First-principles data

crystal  symmetry  experiment  theory  Hill shear modulus [GPa]  Young's modulus E in the Hill approximation [GPa]  C11 [GPa]  C12 [GPa]  C13 [GPa]  C33 [GPa]
Pd4Si  P4/nbm  Pd4Si (amorphous): shear modulus = 35.5 GPa (293 K), Young's modulus = 87 GPa  PET-OMAD-S (machine-learned potential)  47.51  131.1  264.4  166.2  136.8  235.7